Simulation summary

| Formula | Space group | Case | Functional | Remark | Result |
|---|---|---|---|---|---|
| osmium (Os) | P6_3/mmc | Sb in solid solution | r2SCAN | this method missed its lab check on differences between solutes | equilibrium activation energy of diffusion by vacancies, from its most stable site 5.78 eV |
| monoclinic ZrO2 | P21/c | Ge on Zr's site, neutral | HSE06 | - | on-site force constant of Ge (softest direction) 16.9 eV/Å²; on-site force constant of Ge (intermediate direction) 22.4 eV/Å²; on-site force constant of Ge (stiffest direction) 25.5 eV/Å² |